| crystal | system | functional | remark | result |
|---|---|---|---|---|
| Ge(100)-(2×1), with one H on each dimer atom | band of the torsion of CH3 bonded to N (mixed with the skeletal bend at Hf bonded to Ge and three N; 3 modes per cell) at the reacting site after the step Ge-H* + Hf(NMe2)4 → Ge-Hf(NMe2)3* + HNMe2, 1.3 nm² cell | PBEsol | not checked against measurements; the product may have lower forms; rough, from few k-points | IR intensity per cell summed over both in-plane directions 18 km/mol |
| Ga DB backed by three N atoms near the Al0.25Ga0.75N(0001)/Al2O3 interface | 0.9 Å into the Al0.25Ga0.75N from interface 1, the Ga face, (0001), of Al0.25Ga0.75N against Al2O3, total charge 0, reaction: Ga• + HF → Ga-F + H | r2SCAN | one path at one site in one model; the released atom ends up bonded, not free; the reactants have a lower arrangement; not checked against measurements | activation barrier in the forward direction 0.76 eV; reaction energy, ΔE 0.14 eV |
| SiHCl3 adspecies on the Si termination of Mo3Si(110) | - | rev-vdW-DF2 | this method missed its lab check | adsorption energy E_ads (negative = bound) -0.49 eV; E_f [HCl(g)/SiH4(g)/H2(g) reference] -2.91 eV |
| otherwise H-covered 4H-SiC(0001) | reaction Cl* → Cl(g) (desorption of a radical) at a surface Si atom, a neighbouring Si bears H, 0.98 nm² cell | RPBE//r2SCAN+rVV10 | not checked against measurements | desorption energy, ΔE_des 4.27 eV |
| ferroelectric orthorhombic hafnium oxide | O interstitial (O_i), -1 charge state, S = 1/2, symmetry close to C1 | r2SCAN on HSE06 geometries | this charge is never the stable one; the electron may be partly the host's own | net unpaired spin on all hafnium atoms combined -0.01 electrons; net unpaired spin on all oxygen atoms combined 1.01 electrons |
| AlCl3/α-quartz SiO2(0001) (bare, Si–O–Si-terminated) | adsorbed without dissociation, 0.70/nm² | RPBE-D3//r2SCAN+rVV10 | not checked against measurements | adsorption energy relative to ½ Al2Cl6 0.01 eV |
| reaction Ru(chd)(CO)* → Ru(chd)* + CO* on Al-terminated RuAl(100) | chd: 1,3-cyclohexadiene | RPBE//rev-vdW-DF2 | this method puts whole depositions too far uphill | energy change of the surface reaction, each species adsorbed on its own 0.94 eV |
| freestanding ZrO2 membrane with (001) faces and 6 cation layers, derived from the monoclinic P21/c polymorph | bare slab subjected to a biaxial strain of -3% | HSE06 on r2SCAN+rVV10 geometries | not checked against measurements; the k-mesh can miss a band edge | ionisation energy (mean of both faces) 8.39 eV; χ (mean of both faces) 3.17 eV; calculated band-gap energy (counting any surface states) 5.2 eV |